{"formula": "GeSi", "sg": "Iba2", "xc": "TPSS", "remark": "doubtful: it includes the strain energy of another functional's geometry", "enthalpy of mixing ΔH_mix with respect to pure Ia-3 silicon and Ia-3 germanium [meV per atom]": 34.67}